PBEsol, harmonic predicts that LiScTiO4 in Imma (element: Li) has a PBEsol frequency of the lowest zone-center optical mode (imaginary given as negative) of -88 cm-1, a PBEsol wavenumber of the highest mode at q = 0 with no LO-TO correction of 626 cm-1, a lowest phonon frequency at cell-doubling q-points (PBEsol, negative if imaginary) of -76 cm-1, a most negative phonon frequency (PBEsol, 0 if no imaginary modes) of -88 cm-1 and a maximum phonon frequency (PBEsol) of 713 cm-1.
PBEsol, harmonic predicts that RbP2N3S in P21, monoclinic has a PBEsol frequency of the lowest zone-center optical mode (imaginary given as negative) of 62 cm-1, a PBEsol wavenumber of the highest mode at q = 0 with no LO-TO correction of 1226 cm-1, a lowest phonon frequency at cell-doubling q-points (PBEsol, negative if imaginary) of 10 cm-1, a most negative phonon frequency (PBEsol, 0 if no imaginary modes) of 0 cm-1, a maximum phonon frequency (PBEsol) of 1292 cm-1 and an average phonon frequency (PBEsol) of 468 cm-1.